Calculated properties

Y3Ir7Si4 (#12), 193Ir Mössbauer parameters
functional: DFT-r2SCAN
mean isomer shift against Ir metal: 0.10 mm/s

Sc5Ir4Pt (P4/mmm), 193Ir Mössbauer spectrum
functional: DFT-r2SCAN
mean isomer shift against Ir metal: 1.22 mm/s

Er3Ir3Ga8 (#71), 193Ir Mössbauer parameters
functional: DFT-r2SCAN
mean isomer shift against Ir metal: -0.22 mm/s

Ca2Ir3ZnGa4 (P-4m2), 193Ir Mössbauer spectrum
functional: DFT-r2SCAN
mean isomer shift against Ir metal: 0.90 mm/s

Ca2Ir3AuGa4 (P-4m2), 193Ir Mössbauer spectrum
functional: DFT-r2SCAN
mean isomer shift against Ir metal: 0.59 mm/s

Mo4Ir5Zn (#123), 193Ir Mössbauer parameters
functional: DFT-r2SCAN
mean isomer shift against Ir metal: 0.81 mm/s

Mg2RuIr5B2 (#127), 193Ir Mössbauer parameters
functional: DFT-r2SCAN
mean isomer shift against Ir metal: -0.09 mm/s

MgIr3Ga2 (P4/mmm), 193Ir Mössbauer spectrum
functional: DFT-r2SCAN
mean isomer shift against Ir metal: -0.94 mm/s

RuIr6Zn (#123), 193Ir Mössbauer parameters
functional: DFT-r2SCAN
mean isomer shift against Ir metal: 0.20 mm/s

Gd2Ir3Ge5 (#72), 193Ir Mössbauer parameters
functional: DFT-r2SCAN
mean isomer shift against Ir metal: -0.03 mm/s

MgIr2Si2 (#129), 193Ir Mössbauer parameters
functional: DFT-r2SCAN
mean isomer shift against Ir metal: 0.84 mm/s

Y2Ir3Ge5 (#36), 193Ir Mössbauer parameters
functional: DFT-r2SCAN
mean isomer shift against Ir metal: 0.21 mm/s

FeCoIr2Be2Si2 (P-4m2), 193Ir Mössbauer spectrum
functional: DFT-r2SCAN
mean isomer shift against Ir metal: 0.39 mm/s

Sr2Ir3AgGa4 (#115), 193Ir Mössbauer parameters
functional: DFT-r2SCAN
mean isomer shift against Ir metal: 0.78 mm/s

Ba2Ir2In3Sn (Cm), 193Ir Mössbauer spectrum
functional: DFT-r2SCAN
mean isomer shift against Ir metal: 0.17 mm/s

LaIr2Si4 (#62), 193Ir Mössbauer parameters
functional: DFT-r2SCAN
mean isomer shift against Ir metal: 0.55 mm/s

Ba2RuIrO6 (#166), 193Ir Mössbauer parameters
functional: DFT-r2SCAN
mean isomer shift against Ir metal: -1.33 mm/s

Sr2MgIr4Sn3 (#115), 193Ir Mössbauer parameters
functional: DFT-r2SCAN
mean isomer shift against Ir metal: -0.03 mm/s

Ir4GaAl3 (#123), 193Ir Mössbauer parameters
functional: DFT-r2SCAN
mean isomer shift against Ir metal: -0.73 mm/s

MoIr2Si3 (#26), 193Ir Mössbauer parameters
functional: DFT-r2SCAN
mean isomer shift against Ir metal: -0.01 mm/s

Zr2Ir3Sn2 (#160), 193Ir Mössbauer parameters
functional: DFT-r2SCAN
mean isomer shift against Ir metal: -0.02 mm/s

Fe2Rh5Ir5 (#2), 193Ir Mössbauer parameters
functional: DFT-r2SCAN
mean isomer shift against Ir metal: 0.56 mm/s

MnRu3Ir12 (#123), 193Ir Mössbauer parameters
functional: DFT-r2SCAN
mean isomer shift against Ir metal: 0.41 mm/s

Ti2Ir3Zn (#123), 193Ir Mössbauer parameters
functional: DFT-r2SCAN
mean isomer shift against Ir metal: 0.69 mm/s

Y3Ir2Si2 (#63), 193Ir Mössbauer parameters
functional: DFT-r2SCAN
mean isomer shift against Ir metal: 1.18 mm/s

Zr2Ir9Zn (#123), 193Ir Mössbauer parameters
functional: DFT-r2SCAN
mean isomer shift against Ir metal: 0.40 mm/s

La2ZrIr3Ge4 (P-4m2), 193Ir Mössbauer spectrum
functional: DFT-r2SCAN
mean isomer shift against Ir metal: 0.41 mm/s

LaIr3Al5 (#62), 193Ir Mössbauer parameters
functional: DFT-r2SCAN
mean isomer shift against Ir metal: 0.71 mm/s

VCoIr6 (#123), 193Ir Mössbauer parameters
functional: DFT-r2SCAN
mean isomer shift against Ir metal: 0.57 mm/s

CoIr6Ga5 (#71), 193Ir Mössbauer parameters
functional: DFT-r2SCAN
mean isomer shift against Ir metal: -1.13 mm/s

IrSiS (#4), 193Ir Mössbauer parameters
functional: DFT-r2SCAN
mean isomer shift against Ir metal: 0.18 mm/s

MgTi2MnIr2Ga2 (#115), 193Ir Mössbauer parameters
functional: DFT-r2SCAN
mean isomer shift against Ir metal: 0.65 mm/s